Simulation summary

Crystal	Space group	Case	measured	Method	Remark	Result
Ga6P3As2Sb	Cm, #8	neutral vacant arsenic site (site 1 of 2), pure-element reservoirs, 36-atom supercell	-	LDA	doubtful: it includes the strain energy of another functional's geometry	formation energy 2.71 eV
Cu2ZnSnS4	I-4	Ag substituting for Zn, 1 in 4	-	r2SCAN	-	lattice constant a 5.414 Å; lattice constant c 10.94 Å; mean distance from the doped site to its 4 nearest neighbours 2.487 Å; change in volume per atom 1.040 %
Pb2CdSSe2	Imm2	-	-	PBEsol	-	volume 25.4 Å³ per atom
Zr3TiO8	Cm	-	-	SevenNet-l3i5 (machine-learned potential)	-	energy of mixing from TiO2 and ZrO2 in the C2/m structure 8.569 meV/atom
Hf4C2SbAs	P-6m2, #187	-	-	PET-MAD-S 1.6 (machine-learned potential)	-	formation energy -1.05 eV per atom
KSb2Se4	P-1, #2	neutral selenium antisite on the antimony site (5-fold site), pure-element reservoirs, 28-atom supercell	-	HSE06	doubtful: it includes the strain energy of another functional's geometry	formation energy 1.81 eV
CdAuSn	F-43m, #216	-	-	r2SCAN	-	density of states within about 0.4 eV of the Fermi level 0.323 states/eV per atom
MgLi2SiSe2S2	C2, #5	-	-	LDA	-	volume 20.7 Å³ per atom
3R delafossite YCuO2	-	hafnium on the yttrium site, 1/7 substitution	undoped YCuO2 (phase not stated): optical gap = 3.5 eV	r2SCAN	-	computed widest gap near the Fermi level 2.736 eV; computed gap between filled and empty levels 0.000 eV
Cr2Al(10-10) surface	P-3m1, #164	slab thickness = 10.5 Å	-	r2SCAN	doubtful	density of states within about 0.2 eV of the Fermi level 0.618 states/eV per atom; spin polarisation near the Fermi level -8.05 %; largest spin moment on one atom 3.215 μB
γ-gallium selenide	R3m, #160	ruthenium on the gallium site (site 2 of 2), 1/14 substitution	-	HSE06+D3(BJ)	doubtful: it includes the strain energy of another functional's geometry	substitution energy 2.76 eV
MoSi2-type Ti2Pd	I4/mmm, #139	lanthanum on the titanium site, dopant: La, 10%	-	LDA	-	density of states within about 0.4 eV of the Fermi level 0.890 states/eV per atom
silica (SiO2)	P2_12_12_1, #19	-	SiO2 (phase not stated): band gap = 9.0 eV (300 K)	evGW0@r2SCAN	-	computed widest gap near the Fermi level 9.214 eV; computed gap between filled and empty levels 9.214 eV
In2NP	P3m1, #156	neutral hydrogen interstitial, pure-element reservoirs, 36-atom supercell	-	r2SCAN	doubtful	formation energy -0.31 eV
NbW2CrN2	P4mm, #99	-	-	PBEsol	-	density of states within about 0.4 eV of the Fermi level 0.362 states/eV per atom
Zr3Ir2PdAl3	P-62m	(10-10) surface, 6.2 Å film	-	PBEsol	-	surface energy 2.31 J/m²
Ag5In4	P-1	neutral Ag vacancy (next to 6 Ag and 6 In), 36-atom cell, In-rich	-	r2SCAN	-	formation energy 0.33 eV
HgSbP(11-20) surface	P3m1, #156	slab thickness = 9.6 Å	-	EV93	-	electron affinity 3.54 eV
Mn2Rh6B(111) surface	Fm-3m, #225	slab thickness = 17.9 Å	-	HSE06	doubtful: it includes the strain energy of another functional's geometry	surface energy 1.87 J/m²
La4AlSbSeS	P-1, #2	-	-	r2SCAN	-	density 5.513 g/cm³; mean distance to the nearest neighbour 3.087 Å; lattice constant a 8.701 Å; lattice constant b 8.851 Å; lattice constant c 8.865 Å; mean distance from Se to its 6 nearest neighbours 3.102 Å
Hf3ZrC2N2	R3m, #160	neutral vacant hafnium site (site 3 of 3), pure-element reservoirs, 32-atom supercell	-	PET-MAD-S 1.6 (machine-learned potential)	-	formation energy 5.46 eV
Ni5GaSe8	I-4m2, #119	neutral vacant selenium site (next to 4 Ni), supercell of 28 atoms	-	HSE06	-	density of states within about 0.4 eV of the Fermi level 0.404 states/eV per atom
LiBaInCl6	P312, #149	-	-	HISS	-	electron effective mass 0.67 electron masses
LaYBi2	R-3m, #166	-	-	LDA	doubtful: it includes the strain energy of another functional's geometry	formation energy -0.99 eV per atom
orthorhombic SrCuO2	-	molybdenum on the copper site, 1/8 substitution	-	HSEsol	doubtful: the run may have ended in a false, metastable or unconverged electronic or spin state	net spin moment of the cell 3 μB
bct tin(001) surface	I4/mmm, #139	slab thickness = 11.8 Å	Sn (I41/amd): mean surface energy = 0.673 J/m² (at melting point, in vacuum, zero creep)	HSE06	doubtful: it includes the strain energy of another functional's geometry	surface energy 0.35 J/m²
RhIn2	Fm-3m	(111) surface, 14.5 Å film	-	LDA+SOC	doubtful	density of states within about 0.2 eV of the Fermi level 0.611 states/eV per atom
V3WRu2	-	(010)-oriented slab, ~13 Å thick ({110} of the parent cubic lattice), outermost Ru replaced by Mn	-	HSE06	-	computed band gap 0.00 eV
CaLa4Te5	I4/mmm, #139	neutral vacant lanthanum site (site 1 of 2), pure-element reservoirs, 50-atom supercell	-	MS-PBEl	doubtful: it includes the strain energy of another functional's geometry	formation energy 1.37 eV
Hf5ScMn2Ru4	I4/mmm, #139	-	-	r2SCAN	-	magnetic moment 0.12 μB per atom
GaAl7N4P4	Cm, #8	neutral gallium antisite on the aluminum site (site 1 of 7), supercell of 48 atoms	-	r2SCAN	-	mean outward shift of the defect site's first shell of neighbours 0.070 Å; largest shift of a host atom 0.077 Å
Co4Ni	-	(110)-oriented slab, ~8 Å thick ({210} of the parent cubic lattice), outermost Co replaced by Cu	-	PBEsol	-	magnetic moment 1.13 μB per atom